Relaxed structures from a DFT study of Sb on Al's site in Ga3AlP4 (P-43m)

They can include metastable forms and reference structures, such as a clean host or a free molecule. Learned potentials proposed many of the starting structures, and made any amorphous part.

A periodic cell (Al5Ga18P24Sb, charge +2), relaxed in r2SCAN:
48
Lattice="-5.4595 -5.4595 5.4595 -5.4595 5.4595 5.4595 -5.4595 0 -10.9189" pbc="T T T"
P -6.819 1.368 -6.813
Ga -8.142 -2.687 -5.5
Al -5.458 -0.002 -5.444
Ga -8.149 2.705 -5.399
P -6.825 -1.36 -4.085
P -9.55 1.354 -4.093
P -9.47 -4.017 -4.018
Ga -2.781 -0.048 -2.774
Ga -10.954 -2.686 -2.686
Ga -8.181 0.001 -2.721
Ga -10.859 2.706 -2.696
Ga -5.459 2.72 -2.719
P -6.821 -4.083 -1.366
P -14.928 -1.438 -1.448
P -9.54 -1.363 -1.363
P -4.12 -1.36 -1.369
P -12.267 1.366 -1.363
P -6.829 1.369 -1.366
P -9.552 4.103 -1.349
Ga -8.19 -2.737 -0.002
Al -10.896 0 0.003
Al -5.483 -0.001 -0.006
Ga -8.19 2.718 -0.001
P -6.829 4.102 1.347
P -9.56 -4.083 1.363
P -12.26 -1.36 1.367
P -6.841 -1.363 1.361
P -1.45 -1.436 1.445
P -9.552 1.37 1.364
P -4.113 1.365 1.36
Ga -5.426 -2.685 2.683
Ga -8.199 0.002 2.719
Ga -10.921 2.721 2.717
Ga -5.52 2.705 2.694
Ga -13.6 -0.048 2.772
Ga -2.771 0.06 2.768
P -6.911 -4.016 4.015
P -9.558 -1.358 4.082
P -4.101 -1.361 4.098
P -6.83 1.354 4.091
Al -10.924 -0.001 5.443
Ga -8.23 2.705 5.397
Sb -5.46 -5.457 5.457
Ga -8.241 -2.686 5.498
Al -5.461 0.013 5.458
P -6.821 -1.362 6.819
P -9.561 1.368 6.811
Ga -8.15 0.06 8.15

A periodic cell (Al5Ga18P24Sb), relaxed in r2SCAN:
48
Lattice="-5.4595 -5.4595 5.4595 -5.4595 5.4595 5.4595 -5.4595 0 -10.9189" pbc="T T T"
P -9.324 3.785 -7.05
P -6.766 1.317 -6.832
Al -5.427 -0.021 -5.469
Ga -8.164 -2.684 -5.439
Ga -8.109 2.649 -5.446
P -6.798 -1.337 -4.081
P -9.541 1.357 -4.099
P -12.282 4.073 -4.095
P -9.432 -3.928 -3.878
Ga -13.598 -0.018 -2.766
Ga -2.784 0.002 -2.773
Ga -10.934 -2.657 -2.657
Ga -5.459 -2.73 -2.728
Ga -8.187 0.006 -2.723
Ga -10.894 2.719 -2.726
P -4.092 -1.377 -1.381
P -12.303 1.381 -1.359
P -6.817 1.373 -1.377
P -9.528 4.076 -1.358
P -6.814 -4.06 -1.325
P -9.559 -1.297 -1.323
Ga -8.204 -2.698 0.001
Al -10.924 0.045 0.023
Al -5.463 -0.018 -0.049
Ga -8.17 2.723 0.005
P -9.579 -4.072 1.336
P -6.838 -1.326 1.344
P -4.104 1.324 1.305
P -12.287 -1.345 1.361
P -9.551 1.384 1.375
P -6.819 4.106 1.371
Ga -10.924 -2.71 2.726
Ga -5.484 -2.685 2.702
Ga -8.205 0.005 2.732
Ga -2.715 0.027 2.704
Ga -5.475 2.648 2.661
Ga -13.606 -0.001 2.79
P -7.048 -3.918 3.972
P -4.074 -1.365 4.071
P -9.611 -1.302 4.094
P -6.824 1.353 4.086
Al -5.428 0.007 5.429
Ga -8.191 2.716 5.438
Ga -8.274 -2.652 5.475
Al -10.93 0.045 5.489
P -6.784 -1.362 6.782
P -9.547 1.376 6.858
Sb -10.767 0.087 10.762

A periodic cell (Al5Ga18P24Sb, charge -2), relaxed in r2SCAN with forces of up to 0.25 eV/Å left:
48
Lattice="-5.4595 -5.4595 5.4595 -5.4595 5.4595 5.4595 -5.4595 0 -10.9189" pbc="T T T"
P -6.828 1.325 -6.878
Ga -8.282 -2.816 -5.568
Sb -10.409 -4.901 -5.499
Al -5.436 0.031 -5.478
Ga -8.199 2.666 -5.504
P -6.814 -1.321 -4.17
P -9.569 1.357 -4.112
P -8.947 -3.52 -3.444
Ga -13.615 -0.055 -2.754
Ga -8.197 -0.024 -2.761
Ga -2.776 -0.049 -2.752
Ga -10.989 2.713 -2.788
Ga -5.48 2.726 -2.76
Ga -10.944 -2.701 -2.684
Ga -5.526 -2.691 -2.744
P -4.127 -1.39 -1.36
P -12.272 1.333 -1.386
P -6.843 1.364 -1.393
P -9.595 4.06 -1.385
P -9.58 -1.282 -1.302
Ga -8.185 -2.701 -0.033
Al -10.93 0.046 0.048
Al -5.464 0.015 -0.036
Ga -8.229 2.711 -0.022
P -9.544 -4.07 1.334
P -12.31 -1.383 1.339
P -6.837 -1.322 1.324
P -4.086 1.345 1.328
P -9.58 1.393 1.397
P -6.856 4.054 1.353
Ga -2.702 -0.066 2.644
Ga -5.487 -2.717 2.68
Ga -8.217 -0.006 2.715
Ga -5.489 2.66 2.703
Ga -13.596 -0.06 2.825
P -6.906 -4.049 3.981
P -4.114 -1.344 4.034
P -4.057 3.991 3.995
P -9.589 -1.362 4.077
P -6.866 1.34 4.088
P -12.22 1.346 4.166
Ga -8.214 -2.737 5.417
Al -5.452 0.006 5.42
Al -10.91 -0.032 5.509
Ga -8.239 2.669 5.496
P -6.847 4.029 6.731
P -6.797 -1.4 6.762
P -9.573 1.302 6.86

A periodic cell (Al5Ga18P24Sb, charge -1, atomic moments summing to 0.4 μB), relaxed in r2SCAN with forces of up to 0.11 eV/Å left:
48
Lattice="-5.4595 -5.4595 5.4595 -5.4595 5.4595 5.4595 -5.4595 0 -10.9189" pbc="T T T"
P -6.779 1.361 -6.858
Ga -8.123 -2.599 -5.478
Al -5.4 0.044 -5.475
Ga -8.178 2.707 -5.503
Sb -10.583 5.18 -5.173
P -6.768 -1.274 -4.11
P -9.573 1.388 -4.116
P -9.364 -3.742 -3.905
Ga -5.469 -2.706 -2.75
Ga -8.2 0.027 -2.751
Ga -10.922 -2.595 -2.665
Ga -2.688 0.023 -2.717
Ga -10.963 2.711 -2.724
P -6.795 -4.07 -1.352
P -4.101 -1.357 -1.407
P -6.824 1.376 -1.38
P -9.576 4.117 -1.413
P -9.547 -1.272 -1.308
P -12.318 1.355 -1.338
Ga -8.169 -2.697 -0.008
Al -10.941 0.036 0.039
Al -5.457 -0.014 -0.043
Ga -8.226 2.733 -0.046
P -12.322 -1.343 1.348
P -4.091 1.337 1.287
P -6.864 4.087 1.321
P -9.51 -4.062 1.365
P -6.809 -1.349 1.362
P -9.565 1.387 1.37
P -1.593 -1.537 1.453
Ga -5.514 2.654 2.597
Ga -10.93 -2.715 2.704
Ga -5.457 -2.733 2.734
Ga -8.203 -0.005 2.71
Ga -2.765 0.032 2.728
Ga -13.643 0.061 2.73
P -3.98 3.887 3.816
P -6.767 -4.111 4.125
P -9.559 -1.362 4.08
P -4.103 -1.33 4.091
P -6.846 1.364 4.064
Ga -8.169 -2.738 5.427
Al -5.464 0.02 5.44
Ga -8.289 2.668 5.403
Al -10.936 -0.018 5.452
P -6.81 -1.342 6.792
P -9.602 1.333 6.814
Ga -8.171 0.015 8.13

A periodic cell (Al5Ga18P24Sb, charge +1, atomic moments summing to 0.5 μB), relaxed in r2SCAN:
48
Lattice="-5.4595 -5.4595 5.4595 -5.4595 5.4595 5.4595 -5.4595 0 -10.9189" pbc="T T T"
P -9.561 -1.353 -6.815
P -6.803 1.357 -6.827
Sb -10.902 -5.448 -5.45
Ga -8.136 -2.667 -5.478
Al -10.917 0.019 -5.459
Al -5.438 0.012 -5.457
Ga -8.141 2.698 -5.426
P -12.27 -1.354 -4.101
P -6.803 -1.329 -4.087
P -9.55 1.368 -4.093
P -9.42 -3.946 -3.958
Ga -13.611 0.04 -2.756
Ga -2.773 -0.019 -2.771
Ga -10.934 -2.668 -2.673
Ga -5.462 -2.724 -2.735
Ga -8.183 0.013 -2.726
Ga -10.884 2.701 -2.686
P -4.105 -1.358 -1.373
P -6.824 1.377 -1.369
P -9.546 4.103 -1.357
P -6.809 -4.071 -1.344
P -9.543 -1.327 -1.343
P -12.276 1.364 -1.34
Ga -8.184 -2.71 0.001
Al -10.908 0.013 0.028
Al -5.469 0.004 -0.021
Ga -8.191 2.724 -0.002
P -4.102 1.359 1.341
P -9.558 -4.066 1.351
P -12.274 -1.356 1.373
P -6.828 -1.337 1.357
P -9.552 1.38 1.375
P -6.834 4.101 1.355
Ga -10.916 -2.725 2.737
Ga -5.438 -2.682 2.691
Ga -8.194 0.008 2.727
Ga -5.501 2.696 2.682
Ga -13.599 -0.013 2.777
Ga -2.765 0.042 2.756
P -6.94 -3.977 3.987
P -3.977 3.966 3.971
P -9.568 -1.337 4.09
P -6.828 1.364 4.093
Ga -8.24 2.696 5.42
Ga -8.234 -2.676 5.484
Al -10.929 0.004 5.464
P -9.569 1.356 6.83
P -6.944 3.975 6.932

A periodic cell (Al5Ga18P24Sb), relaxed in r2SCAN with forces of up to 0.16 eV/Å left:
48
Lattice="-5.4595 -5.4595 5.4595 -5.4595 5.4595 5.4595 -5.4595 0 -10.9189" pbc="T T T"
P -6.793 1.323 -6.832
Ga -8.154 -2.683 -5.455
Al -5.436 -0.009 -5.468
Ga -8.131 2.667 -5.437
P -6.805 -1.333 -4.087
P -9.557 1.361 -4.091
P -9.411 -3.92 -3.902
Ga -13.613 0.001 -2.752
Ga -2.78 -0.007 -2.77
Ga -10.939 -2.67 -2.664
Ga -5.466 -2.727 -2.731
Ga -8.195 0.003 -2.728
Ga -10.906 2.696 -2.688
P -4.099 -1.375 -1.375
P -6.826 1.368 -1.38
P -9.541 4.082 -1.357
P -6.816 -4.068 -1.331
P -9.563 -1.31 -1.331
P -12.294 1.353 -1.334
Sb -16.318 0.023 -0.054
Ga -8.198 -2.7 -0.001
Al -10.922 0.019 0.042
Al -5.468 -0.009 -0.045
Ga -8.185 2.714 0.002
P -9.571 -4.074 1.335
P -6.83 -1.329 1.346
P -4.104 1.329 1.318
P -12.286 -1.361 1.375
P -9.555 1.376 1.382
P -6.837 4.096 1.362
Ga -10.921 -2.725 2.731
Ga -5.466 -2.69 2.694
Ga -8.196 0.002 2.732
Ga -2.752 0.013 2.733
Ga -5.486 2.666 2.665
Ga -13.611 -0.006 2.781
P -3.923 3.864 3.915
P -7.011 -3.93 3.957
P -4.1 -1.366 4.095
P -9.594 -1.319 4.091
P -6.829 1.356 4.093
Ga -8.229 2.689 5.442
Ga -8.257 -2.667 5.476
Al -10.944 0.014 5.477
Al -5.451 0.008 5.45
P -6.804 -1.361 6.803
P -9.576 1.345 6.844
P -6.921 3.973 6.917

A periodic cell (Al5Ga18P24Sb, charge -1, atomic moments summing to 0.3 μB), relaxed in r2SCAN with forces of up to 0.17 eV/Å left:
48
Lattice="-5.4595 -5.4595 5.4595 -5.4595 5.4595 5.4595 -5.4595 0 -10.9189" pbc="T T T"
P -6.777 1.368 -6.873
Ga -8.089 -2.587 -5.493
Al -5.393 0.057 -5.49
Ga -8.166 2.716 -5.503
Sb -10.714 5.269 -5.192
P -6.742 -1.264 -4.115
P -9.554 1.386 -4.122
P -9.314 -3.741 -3.928
Ga -5.458 -2.707 -2.753
Ga -8.181 0.023 -2.758
Ga -10.894 -2.609 -2.685
Ga -2.701 0.014 -2.732
Ga -10.94 2.709 -2.733
P -4.098 -1.355 -1.397
P -6.818 1.382 -1.385
P -9.563 4.127 -1.423
P -9.53 -1.28 -1.32
P -12.291 1.359 -1.346
Ga -8.154 -2.699 -0.013
Al -10.927 0.028 0.03
Al -5.455 0.004 -0.041
Ga -8.223 2.731 -0.048
P -12.307 -1.345 1.347
P -4.085 1.346 1.303
P -6.862 4.076 1.328
P -9.507 -4.056 1.354
P -6.8 -1.341 1.354
P -9.556 1.381 1.366
Ga -5.506 2.664 2.627
Ga -10.92 -2.716 2.703
Ga -5.456 -2.729 2.726
Ga -8.193 -0.005 2.71
Ga -2.772 0.016 2.74
Ga -13.623 0.063 2.723
P -4.014 3.938 3.883
P -6.799 -4.09 4.095
P -9.555 -1.362 4.083
P -4.113 -1.338 4.102
P -12.241 1.386 4.106
P -6.846 1.361 4.075
Ga -8.175 -2.728 5.44
Ga -8.309 2.643 5.41
Al -10.941 -0.029 5.458
Al -5.466 0.02 5.451
P -6.81 -1.343 6.805
P -9.616 1.312 6.826
P -7.099 3.866 6.946
Ga -8.171 0.018 8.152

A periodic cell (Al5Ga18P24Sb, charge -1, atomic moments summing to 0.3 μB), relaxed in r2SCAN:
48
Lattice="-5.4595 -5.4595 5.4595 -5.4595 5.4595 5.4595 -5.4595 0 -10.9189" pbc="T T T"
P -9.272 3.753 -7.088
P -6.752 1.315 -6.837
Al -5.421 -0.021 -5.471
Ga -8.173 -2.678 -5.443
Ga -8.092 2.648 -5.441
P -6.799 -1.339 -4.088
P -9.542 1.364 -4.096
P -12.31 4.033 -4.054
P -9.471 -3.924 -3.927
Ga -13.595 -0.013 -2.772
Ga -5.458 -2.729 -2.724
Ga -10.928 -2.644 -2.668
Ga -8.189 0.008 -2.727
Ga -2.756 0.036 -2.747
Ga -10.9 2.712 -2.704
P -4.081 -1.368 -1.38
P -6.82 1.374 -1.373
P -9.525 4.082 -1.366
P -6.828 -4.053 -1.331
P -9.56 -1.292 -1.32
P -12.304 1.37 -1.343
Ga -8.21 -2.701 0.005
Al -10.929 0.043 0.03
Al -5.453 -0.012 -0.048
Ga -8.174 2.723 0.007
P -9.577 -4.071 1.346
P -6.832 -1.324 1.34
P -4.093 1.327 1.297
P -12.29 -1.343 1.369
P -9.555 1.387 1.378
P -6.824 4.11 1.378
Ga -10.927 -2.716 2.73
Ga -5.479 -2.671 2.705
Ga -8.2 0.007 2.732
Ga -2.713 0.024 2.708
Ga -5.472 2.656 2.654
Ga -13.63 0.031 2.761
P -7.01 -3.89 3.995
P -9.618 -1.292 4.092
P -4.077 -1.344 4.074
P -6.826 1.363 4.086
Al -5.43 0.014 5.429
Ga -8.268 -2.63 5.466
Al -10.946 0.045 5.487
Ga -8.204 2.715 5.45
P -6.783 -1.341 6.779
P -9.565 1.365 6.853
Sb -10.783 -0.082 10.747

A periodic cell (Al11Ga36P48Sb, charge +2), relaxed in r2SCAN:
96
Lattice="5.4595 10.9189 5.4595 5.4595 5.4595 -10.9189 -5.4595 10.9189 -5.4595" pbc="T T T"
Ga 0.053 13.612 -13.602
P 1.367 15.019 -12.265
Ga 2.683 8.243 -10.876
Al 0.003 10.927 -10.912
Ga 2.741 13.644 -10.904
Al 0.002 16.381 -10.896
Ga 2.727 19.107 -10.908
P 4.095 9.571 -9.555
P 1.365 12.288 -9.553
P 1.365 17.749 -9.552
P 4.089 20.478 -9.552
P -1.368 15.015 -9.549
P 4.091 15.023 -9.549
Ga -0.003 8.203 -8.18
Ga 2.727 10.933 -8.179
Ga -2.683 10.981 -8.233
Ga 5.446 13.644 -8.196
Ga 0.013 13.661 -8.191
Ga 2.727 16.384 -8.186
Ga 5.448 19.108 -8.19
Ga 2.726 21.836 -8.19
Ga 2.685 5.521 -8.142
Ga 5.416 8.242 -8.139
P 4.102 6.83 -6.807
P 1.37 9.555 -6.828
P 6.834 9.566 -6.814
P -1.346 12.289 -6.818
P 4.097 12.289 -6.82
P 1.37 15.016 -6.823
P 6.807 15.02 -6.827
P 4.094 17.75 -6.825
P 1.365 20.476 -6.827
P 6.812 20.485 -6.838
P 4.089 23.205 -6.824
Ga 2.738 2.743 -5.462
Al 0.006 5.468 -5.457
Al 0.023 10.921 -5.457
Al 5.45 10.922 -5.454
Ga 2.73 13.65 -5.459
Ga 8.144 13.61 -5.51
Ga -2.68 13.701 -5.503
Al 0.006 16.381 -5.469
Al 5.439 16.381 -5.459
Ga 2.725 19.11 -5.468
Ga -2.684 8.154 -5.405
Ga 2.727 8.201 -5.447
P 1.366 6.829 -4.095
P -1.345 9.56 -4.092
P 4.096 9.557 -4.089
P 1.367 12.29 -4.095
P 6.822 12.287 -4.092
P -1.354 15.026 -4.085
P 4.092 15.016 -4.094
P 1.368 17.747 -4.097
P 6.808 17.752 -4.102
P 4.092 20.472 -4.101
P -4.012 12.365 -4.012
P 9.475 14.943 -4.015
Ga 0.044 2.785 -2.776
Ga -0.051 19.069 -2.774
Ga -2.718 5.466 -2.718
Ga 2.74 5.474 -2.733
Ga 0.015 8.184 -2.718
Ga 5.46 8.191 -2.729
Ga -2.678 10.871 -2.677
Ga 2.733 10.924 -2.732
Ga 0.01 13.647 -2.732
Ga 5.451 13.65 -2.734
Ga 2.728 16.376 -2.733
P 1.365 4.112 -1.364
P -1.361 6.831 -1.361
P 4.099 6.829 -1.363
P 1.369 9.563 -1.369
P -1.357 12.297 -1.356
P 4.095 12.289 -1.366
P 1.367 15.019 -1.371
P 6.818 15.013 -1.367
P -1.363 17.731 -1.363
P 4.094 17.746 -1.371
P 1.444 20.404 -1.445
Sb 0.001 0.004 0.001
Al 0.003 5.475 0.003
Ga 2.723 8.184 -0.014
Al 0 10.908 0
Al 5.46 10.921 -0.019
Ga 2.729 13.648 -0.012
Al 0 16.36 0
P 4.093 9.56 1.348
P 6.818 12.292 1.348
P 1.365 6.834 1.364
P 1.357 12.297 1.356
P 4.082 15.025 1.353
P 1.362 17.734 1.362
Ga 2.72 5.462 2.72
Ga 2.681 10.872 2.681
P 4.012 12.368 4.011

A periodic cell (Al11Ga36P48Sb, charge -2), relaxed in r2SCAN:
96
Lattice="5.4595 10.9189 5.4595 5.4595 5.4595 -10.9189 -5.4595 10.9189 -5.4595" pbc="T T T"
P 1.911 18.351 -14.349
Ga 2.769 16.376 -13.553
P 1.341 15.001 -12.298
P 4.076 23.19 -12.284
Al 0.041 10.933 -10.955
Ga 2.734 8.19 -10.916
Ga -2.724 13.647 -10.915
Ga 2.733 13.658 -10.944
Al 0.003 16.383 -10.931
Ga 2.744 19.117 -10.94
P 4.106 9.562 -9.553
P 1.39 12.294 -9.578
P -1.356 15.022 -9.552
P 4.114 15.011 -9.568
P 1.374 17.749 -9.569
P 4.104 20.486 -9.553
P 6.812 23.226 -9.563
Ga 0.025 8.188 -8.215
Ga 2.738 10.925 -8.2
Ga 0.037 13.644 -8.207
Ga 5.47 13.642 -8.188
Ga 2.751 16.382 -8.21
Ga 8.218 16.356 -8.157
Ga 0.009 19.113 -8.199
Ga 5.472 19.119 -8.191
Ga 2.736 21.846 -8.18
Ga 5.389 24.606 -8.242
Ga 5.412 8.242 -8.068
P -1.318 12.271 -6.877
P 1.391 15.023 -6.852
P 4.055 6.795 -6.823
P 1.373 9.559 -6.836
P 4.097 12.287 -6.822
P 6.835 14.994 -6.816
P 4.113 17.739 -6.836
P 1.373 20.475 -6.824
P 6.854 20.483 -6.844
P 4.108 23.211 -6.823
P 6.808 9.641 -6.742
Ga -2.824 13.541 -5.571
Al 0.015 5.479 -5.469
Ga 2.721 8.179 -5.472
Al 0.011 10.926 -5.475
Sb -4.802 11.437 -5.529
Ga 2.729 13.65 -5.468
Al 0.043 16.383 -5.47
Al 5.475 16.371 -5.467
Ga 2.761 19.114 -5.471
Al 5.446 10.961 -5.397
Ga 8.192 13.635 -5.397
P -1.345 15.029 -4.175
P 9.544 15.032 -4.164
P 4.158 20.475 -4.154
P 1.359 6.849 -4.097
P -1.385 9.578 -4.113
P 4.077 9.55 -4.094
P 1.365 12.291 -4.098
P 4.104 15.008 -4.099
P 1.405 17.735 -4.129
P 6.839 17.729 -4.102
P 6.798 12.29 -4.049
Ga -0.009 2.764 -2.756
Ga -2.726 5.481 -2.752
Ga -0.026 13.675 -2.757
Ga 8.206 16.3 -2.77
Ga -0.009 19.043 -2.762
Ga 2.78 21.81 -2.779
Ga 2.735 5.487 -2.735
Ga -0.014 8.208 -2.743
Ga 2.726 10.921 -2.726
Ga 5.464 13.663 -2.696
Ga -2.709 16.336 -2.747
Ga 2.745 16.377 -2.734
P 1.457 20.351 -1.522
P 1.358 4.137 -1.404
P -1.357 6.835 -1.374
P 4.122 6.829 -1.373
P 1.369 9.552 -1.365
P 4.095 12.282 -1.352
P 1.364 15.019 -1.379
P 4.126 17.749 -1.387
P -1.264 12.276 -1.293
P 6.824 15.023 -1.342
Al 0.012 5.468 -0.009
Ga 2.739 8.177 -0.01
Al 0.068 10.924 0.049
Al 5.472 10.919 0.009
Ga 2.73 13.661 -0.004
Al 0.006 16.389 -0.01
Ga 2.741 19.089 -0.025
P 4.092 15.051 1.328
P 1.375 6.821 1.362
P 4.102 9.542 1.36
P 1.41 12.294 1.4
P 6.832 12.288 1.368
P 4.076 12.344 4.052

A periodic cell (Al11Ga36P48Sb, charge -1, atomic moments summing to 0.5 μB), relaxed in r2SCAN:
96
Lattice="5.4595 10.9189 5.4595 5.4595 5.4595 -10.9189 -5.4595 10.9189 -5.4595" pbc="T T T"
P 1.345 15.031 -12.306
Ga 2.715 13.665 -10.942
Al -0.014 16.377 -10.931
Ga 2.732 19.111 -10.916
P 4.073 9.572 -9.577
P 1.362 12.29 -9.576
P -1.377 15.014 -9.567
P 4.086 15.017 -9.571
P 1.353 17.743 -9.571
P 4.101 20.475 -9.556
Ga 2.718 10.925 -8.205
Ga -0.012 13.634 -8.21
Ga 5.448 13.648 -8.204
Ga 2.727 16.38 -8.206
Ga 5.472 19.103 -8.194
Ga 2.729 21.828 -8.187
Ga 5.423 24.539 -8.167
Ga 5.435 8.284 -8.149
P 1.366 14.995 -6.862
P 4.088 6.831 -6.842
P 1.356 9.555 -6.84
P 6.824 9.6 -6.781
P -1.384 12.287 -6.837
P 4.088 12.281 -6.831
P 6.813 15.013 -6.849
P 4.096 17.738 -6.839
P 1.357 20.465 -6.834
P 6.842 20.466 -6.84
P 4.086 23.16 -6.785
Ga 2.712 8.178 -5.471
Al -0.011 10.917 -5.478
Ga 2.721 13.642 -5.47
Ga 8.1 13.597 -5.478
Ga -2.689 13.742 -5.487
Al 0.027 16.369 -5.501
Al 5.456 16.367 -5.472
Ga 2.741 19.109 -5.473
Ga 8.229 19.067 -5.509
Al 5.491 21.809 -5.476
Al 5.423 10.912 -5.435
Sb -5.036 10.504 -5.045
P 1.387 17.703 -4.15
P 1.345 6.832 -4.103
P 4.062 9.539 -4.095
P -1.387 9.572 -4.119
P 6.776 12.248 -4.078
P 1.35 12.281 -4.109
P 4.092 15.005 -4.109
P -1.319 15.057 -4.099
P 6.814 17.753 -4.127
P 4.136 20.464 -4.133
P -3.915 12.579 -3.916
P 9.287 14.84 -3.925
Ga -0.016 19.051 -2.829
Ga 2.765 21.852 -2.825
Ga 2.716 5.466 -2.747
Ga -0.022 8.207 -2.749
Ga 5.45 8.184 -2.739
Ga 2.716 10.92 -2.733
Ga -2.714 10.954 -2.715
Ga 0.005 13.651 -2.729
Ga 5.452 13.651 -2.722
Ga 2.737 16.366 -2.736
Ga 8.104 16.399 -2.698
Ga 5.461 19.095 -2.744
P 1.54 20.29 -1.647
P 1.347 4.115 -1.39
P -1.382 6.836 -1.386
P 4.09 6.82 -1.376
P 1.351 9.556 -1.377
P 4.086 12.278 -1.368
P 1.365 15.018 -1.363
P 4.137 17.698 -1.377
P -1.368 17.754 -1.373
P -1.326 12.291 -1.329
P 6.794 15.007 -1.331
Al -0.015 5.47 -0.017
Ga 2.719 8.188 -0.014
Al 0.023 10.921 0.019
Al 5.452 10.906 -0.008
Ga 2.729 13.644 0.006
Ga 8.177 13.637 -0.001
Al 5.448 16.348 0.027
Al -0.002 16.384 -0.005
Ga 2.753 19.079 -0.041
P 6.797 12.292 1.349
P 1.35 17.763 1.347
P 1.356 6.823 1.352
P 4.073 9.555 1.351
P 1.385 12.273 1.378
P 4.083 15.005 1.378
Ga 2.73 5.465 2.726
Ga 2.714 16.378 2.71
Ga 2.78 10.949 2.778
Ga 5.416 13.61 2.764
P 4.171 12.218 4.163

A periodic cell (Al11Ga36P48Sb, charge +1, atomic moments summing to 0.5 μB), relaxed in r2SCAN:
96
Lattice="5.4595 10.9189 5.4595 5.4595 5.4595 -10.9189 -5.4595 10.9189 -5.4595" pbc="T T T"
P 1.487 17.898 -14.89
Ga 0.016 13.61 -13.605
Ga 2.767 16.363 -13.609
P 1.362 15.018 -12.28
Ga 2.69 8.231 -10.891
Al 0.011 10.92 -10.924
Ga 2.734 13.647 -10.914
Al -0.002 16.378 -10.909
Ga 2.728 19.108 -10.91
P 4.091 9.567 -9.552
P 1.362 12.287 -9.56
P -1.371 15.014 -9.553
P 4.093 15.017 -9.554
P 1.361 17.744 -9.556
P 4.091 20.479 -9.552
Ga -0.004 8.196 -8.186
Ga -2.672 10.95 -8.249
Ga 2.724 10.931 -8.184
Ga 5.449 13.643 -8.192
Ga 0.006 13.653 -8.196
Ga 2.73 16.381 -8.19
Ga 5.453 19.106 -8.192
Ga 2.725 21.835 -8.186
Ga 2.67 5.492 -8.128
Ga 5.433 8.248 -8.134
P 9.454 17.852 -6.923
P 4.095 6.829 -6.813
P 1.365 9.555 -6.829
P 6.83 9.581 -6.798
P -1.357 12.288 -6.825
P 4.094 12.284 -6.819
P 1.37 15.01 -6.834
P 6.813 15.015 -6.826
P 4.099 17.743 -6.826
P 1.363 20.472 -6.825
P 6.816 20.484 -6.839
P 4.087 23.189 -6.807
Ga 2.731 2.735 -5.461
Ga 2.723 8.194 -5.451
Al 0.008 10.918 -5.461
Ga 2.728 13.648 -5.459
Ga 8.135 13.603 -5.481
Ga -2.677 13.707 -5.484
Al 0.016 16.377 -5.478
Al 5.449 16.377 -5.458
Ga 2.734 19.109 -5.468
Al -0.005 5.461 -5.447
Ga -2.687 8.151 -5.442
Sb -5.44 10.894 -5.441
Al 5.441 10.919 -5.442
P 1.359 6.828 -4.097
P -1.362 9.559 -4.096
P 4.085 9.552 -4.088
P 1.361 12.285 -4.098
P 6.801 12.273 -4.083
P -1.34 15.04 -4.088
P 4.094 15.012 -4.095
P 1.377 17.731 -4.119
P 6.814 17.747 -4.096
P 4.117 20.47 -4.121
P 9.396 14.893 -3.953
Ga 0.026 2.77 -2.768
Ga -0.022 19.061 -2.785
Ga -2.727 5.464 -2.726
Ga 2.734 5.472 -2.734
Ga 0.004 8.188 -2.724
Ga 5.459 8.189 -2.731
Ga 2.727 10.922 -2.729
Ga 0.008 13.648 -2.73
Ga 5.452 13.65 -2.724
Ga 2.732 16.375 -2.734
P 1.507 20.348 -1.526
P 1.366 4.108 -1.368
P -1.364 6.827 -1.364
P 4.101 6.825 -1.364
P 1.364 9.559 -1.366
P 4.093 12.284 -1.362
P 1.367 15.019 -1.368
P -1.362 17.744 -1.362
P 4.111 17.73 -1.372
P -1.351 12.293 -1.35
P 6.798 15.01 -1.341
Al 0 5.466 0.001
Ga 2.726 8.183 -0.009
Al 0 10.91 0.001
Al 5.46 10.917 -0.01
Ga 2.728 13.647 -0.005
Al 0 16.37 0
P 1.362 6.828 1.363
P 4.092 9.555 1.354
P 1.353 12.287 1.353
P 6.821 12.287 1.354
P 4.08 15.025 1.357
P 1.36 17.746 1.36
Ga 2.726 5.464 2.727
Ga 2.695 10.893 2.695
